Simulation summary

Calculations on a free-standing 2D crystal of Bi₃Te₄ with r²SCAN+D4 (remark: doubtful) yield a density of states within about 0.4 eV of the Fermi level of 0.420 states/eV per atom.